First-principles data

1. rock-salt InN (Fm-3m): WC GH 102.1 GPa, Hill-averaged Young's modulus 256.4 GPa, elastic tensor component C11 279.1 GPa, elastic tensor component C12 122.1 GPa, elastic tensor component C44 121.8 GPa, polycrystalline Poisson's ratio ν (Hill average) 0.255
2. Sn2CaBaO6 (P4/mmm, no. 123): LDA GH 91.42 GPa, Hill-averaged Young's modulus 232.4 GPa, elastic tensor component C11 319.7 GPa, elastic tensor component C12 100.5 GPa, elastic tensor component C13 89.48 GPa, elastic tensor component C33 326.9 GPa
3. Al2YN3 (P-3m1, no. 164): PET-MAD-S 1.6 (machine-learned potential) GH 135.7 GPa, Hill-averaged Young's modulus 334.3 GPa, elastic tensor component C11 403.8 GPa, elastic tensor component C12 147.5 GPa, elastic tensor component C13 63.61 GPa, elastic tensor component C33 512.2 GPa
4. Al3Rh (Pm-3m, no. 221): PET-MAD-S 1.6 (machine-learned potential) GH 64.28 GPa, Hill-averaged Young's modulus 166.2 GPa, elastic tensor component C11 202.6 GPa, elastic tensor component C12 99.28 GPa, elastic tensor component C44 74.41 GPa, polycrystalline Poisson's ratio ν (Hill average) 0.293
5. MoRe3O12 (Im-3m, no. 229): PBEsol GH 130.6 GPa, Hill-averaged Young's modulus 334.2 GPa, polycrystalline Poisson's ratio ν (Hill average) 0.279, longitudinal acoustic velocity (polycrystalline average) 8.046 km/s, aggregate shear-wave velocity VS 4.452 km/s, elastic-constant Debye temperature TD 622.7 K
6. PbSc2Te4 (Pnma, no. 62): PET-OMAD-S (machine-learned potential) GH 21.19 GPa, Hill-averaged Young's modulus 54.45 GPa, polycrystalline Poisson's ratio ν (Hill average) 0.285, longitudinal acoustic velocity (polycrystalline average) 3.291 km/s, aggregate shear-wave velocity VS 1.805 km/s, elastic-constant Debye temperature TD 194.0 K
7. ScBiO2Se (I4mm): MACE-MPA-0+D3(BJ) (machine-learned potential) GH 19.14 GPa, Hill-averaged Young's modulus 52.82 GPa, elastic tensor component C11 164.1 GPa, elastic tensor component C12 56.27 GPa, elastic tensor component C13 30.94 GPa, elastic tensor component C33 112.2 GPa
8. Sb3B5As8 (Pm): PET-MAD-S 1.6 (machine-learned potential) GH 18.02 GPa, Hill-averaged Young's modulus 44.87 GPa, polycrystalline Poisson's ratio ν (Hill average) 0.245, longitudinal acoustic velocity (polycrystalline average) 3.249 km/s, aggregate shear-wave velocity VS 1.888 km/s, elastic-constant Debye temperature TD 226.4 K
9. Sn2NiAg (P-3m1, no. 164): PET-OMat-S (machine-learned potential) GH 27.13 GPa, Hill-averaged Young's modulus 72.23 GPa, elastic tensor component C11 102.8 GPa, elastic tensor component C12 51.14 GPa, elastic tensor component C13 55.92 GPa, elastic tensor component C33 111.6 GPa
10. ReNbP (Pnma, no. 62): SevenNet-l3i5 (machine-learned potential) GH 49.77 GPa, Hill-averaged Young's modulus 141.1 GPa, polycrystalline Poisson's ratio ν (Hill average) 0.417, longitudinal acoustic velocity (polycrystalline average) 5.508 km/s, aggregate shear-wave velocity VS 2.078 km/s, elastic-constant Debye temperature TD 285.3 K
11. Mo2WN3 (Cm, no. 8): PET-OMAD-S (machine-learned potential) GH 205.1 GPa, Hill-averaged Young's modulus 515.9 GPa, E − E(C2/m order, 50% unlike pairs) 1.073 meV/atom, polycrystalline Poisson's ratio ν (Hill average) 0.258, longitudinal acoustic velocity (polycrystalline average) 7.313 km/s, aggregate shear-wave velocity VS 4.179 km/s
12. Al2ScLaO6 (P4/mmm, no. 123): MACE-MPA-0 (machine-learned potential) GH 104.3 GPa, Hill-averaged Young's modulus 266.4 GPa, elastic tensor component C11 325.3 GPa, elastic tensor component C12 145.9 GPa, elastic tensor component C13 124.2 GPa, elastic tensor component C33 352.0 GPa
13. scandium sesquitelluride (R-3m, no. 166): PBE+D3(BJ) GH 22.50 GPa, Hill-averaged Young's modulus 55.40 GPa, elastic tensor component C11 77.28 GPa, elastic tensor component C12 18.67 GPa, elastic tensor component C13 16.57 GPa
14. ordered InSb0.5As0.5 (P-4m2, no. 115): PET-MAD-S 1.6 (machine-learned potential) GH 23.37 GPa, Hill-averaged Young's modulus 60.55 GPa, elastic tensor component C11 86.90 GPa, elastic tensor component C12 22.84 GPa, elastic tensor component C13 39.09 GPa, elastic tensor component C33 67.93 GPa
15. ZnHgMg2O4 (P4mm, no. 99): SevenNet-l3i5 (machine-learned potential) GH 33.25 GPa, Hill-averaged Young's modulus 90.71 GPa, elastic tensor component C11 234.6 GPa, elastic tensor component C12 57.38 GPa, elastic tensor component C13 81.85 GPa, elastic tensor component C33 124.2 GPa
16. GaBP2 (P3m1, no. 156): PET-MAD-S 1.6 (machine-learned potential) GH 80.83 GPa, Hill-averaged Young's modulus 195.5 GPa, elastic tensor component C11 212.5 GPa, elastic tensor component C12 56.00 GPa, elastic tensor component C13 44.28 GPa, elastic tensor component C33 305.4 GPa